Computed values

A substitutional cobalt impurity at the nickel site in SrNiGe₃ (space group I4mm) (1 in 5) was studied in HISS, where its near-Fermi-level density of states (DOS, window half-width ≈ 0.4 eV) equals 0.253 states/eV per atom. Ni₃Pt₅Si₈Ge₈ (space group I4/mmm) was studied in PBEsol, where its near-Fermi-level density of states (DOS, window half-width ≈ 0.4 eV) equals 0.357 states/eV per atom, its highest zone-center phonon frequency of the computed cell equals 418.6 1/cm and its formation energy referenced to the P4/mmm phases of NiSiGe and PtSiGe equals 14.36 meV atom⁻¹. L12 Pt₃Sn was studied in r2SCAN+SOC, where its near-Fermi-level density of states (DOS, window half-width ≈ 0.4 eV) equals 0.324 states/eV per atom. Within HSE06, a substitutional strontium impurity at the barium site (site 1 of 2) in Ba₄La₃YTe₈ (space group R3̄m) (1 in 8) is found to have a near-Fermi-level density of states (DOS, window half-width ≈ 0.4 eV) of 0.412 states/eV per atom. A neutral Y vacancy (12-fold site) in Y4O (space group Pm-3m) (35-atom cell) was studied in PBEsol, where its near-Fermi-level density of states (DOS, window half-width ≈ 0.4 eV) equals 1.067 states/eV per atom. In₄NAs₃ (space group Amm2) was studied in r2SCAN+D4, where its near-Fermi-level density of states (DOS, window half-width ≈ 0.4 eV) equals 0.148 states/eV per atom. Within BEEF-vdW, Ti₂MnRh₂CuGa₂ (space group P4̄m2) is found to have a near-Fermi-level density of states (DOS, window half-width ≈ 0.4 eV) of 0.430 states/eV per atom. Within r2SCAN+SOC, a substitutional bismuth impurity at the titanium site in L12 TiRh₃ (1 in 8) is found to have a near-Fermi-level density of states (DOS, window half-width ≈ 0.4 eV) of 0.807 states/eV per atom. Cu substituting for Au in Nb2AuC (space group R-3m) (1 in 7) was studied in r2SCAN, where its near-Fermi-level density of states (DOS, window half-width ≈ 0.4 eV) equals 0.501 states/eV per atom. Nb2TaAu2 (space group Fmmm) was studied in HSE12, where its near-Fermi-level density of states (DOS, window half-width ≈ 0.4 eV) equals 0.466 states/eV per atom. Within optB88-vdW, Hf₈C₃N₂ (space group C2/m) is found to have a near-Fermi-level density of states (DOS, window half-width ≈ 0.4 eV) of 0.396 states/eV per atom. Within HISS, a substitutional tin impurity at the vanadium site in VW₂B₂ (space group P4/mbm) (1 in 6) is found to have a near-Fermi-level density of states (DOS, window half-width ≈ 0.4 eV) of 0.285 states/eV per atom. Within HSE06, Ag₃In (space group P6₃/mmc) (remark: doubtful) is found to have a near-Fermi-level density of states (DOS, window half-width ≈ 0.4 eV) of 0.284 states/eV per atom. A neutral titanium vacancy defect in ZrTiTe₄ (space group P2/m) (48-atom cell) was studied in mBEEF, where its near-Fermi-level density of states (DOS, window half-width ≈ 0.4 eV) equals 0.369 states/eV per atom. Within PBEsol, Sc₅ZrRu₆ (space group Immm) is found to have a near-Fermi-level density of states (DOS, window half-width ≈ 0.4 eV) of 0.811 states/eV per atom, a G_H of 66.28 GPa, a polycrystalline Young's modulus (Hill) of 175.2 GPa, a Poisson's ratio (Voigt–Reuss–Hill average) of 0.322, a speed of sound (longitudinal, polycrystalline) of 5.627 km/s and an isotropic aggregate V_S of 2.885 km/s. A substitutional indium impurity at the germanium site in tungsten digermanide (space group I4/mmm) (1 in 18) was studied in r2SCAN+SOC, where its near-Fermi-level density of states (DOS, window half-width ≈ 0.4 eV) equals 0.253 states/eV per atom. Within rVV10, a neutral Sn-on-Te antisite (next to 3 Sn) in SnMoTe4 (space group P-6m2) (24-atom cell) (remark: doubtful) is found to have a near-Fermi-level density of states (DOS, window half-width ≈ 0.4 eV) of 0.381 states/eV per atom. ZrPd₁₂Bi₃ (space group P4/mmm) was studied in r2SCAN+D3(BJ)-ATM, where its near-Fermi-level density of states (DOS, window half-width ≈ 0.4 eV) equals 0.499 states/eV per atom. Se substituting for Te (site 2 of 3) in Sc3SiTe2 (space group C2/m) (1 in 12) was studied in PBEsol, where its near-Fermi-level density of states (DOS, window half-width ≈ 0.4 eV) equals 0.393 states/eV per atom. A substitutional fluorine impurity at the oxygen site in AgCu₂O₄ (space group C2/c) (1 in 16) was studied in LDA, where its near-Fermi-level density of states (DOS, window half-width ≈ 0.4 eV) equals 0.456 states/eV per atom. TiPd2 (space group I4/mmm) was studied in r2SCAN+D3(BJ)-ATM, where its near-Fermi-level density of states (DOS, window half-width ≈ 0.4 eV) equals 0.589 states/eV per atom. La2Pd4InSi3 (space group P-4m2) was studied in PBEsol, where its near-Fermi-level density of states (DOS, window half-width ≈ 0.4 eV) equals 0.578 states/eV per atom. A substitutional ruthenium impurity at the indium site in phi-AgIn₂ (space group I4/mcm) (6.25% Ru) was studied in LDA, where its near-Fermi-level density of states (DOS, window half-width ≈ 0.4 eV) equals 0.439 states/eV per atom. A neutral Pd vacancy in PdCuZn2 (space group P4/mmm) (32-atom cell) was studied in r2SCAN, where its near-Fermi-level density of states (DOS, window half-width ≈ 0.4 eV) equals 0.303 states/eV per atom.